Fe6Ga2C (space group P4/mmm)
functional: DFT-r2SCAN
density: 7.72 g/cm³
energy above competing phases: 105 meV/atom
cohesive energy: 4.59 eV/atom
states at Fermi level: 0.50 per eV per atom

LuGaO3 (space group P63cm)
functional: DFT-HSE06
least vertical distance from the electrons' band to the next, near its edge, in HSE06, up to 5 eV: 1.13 eV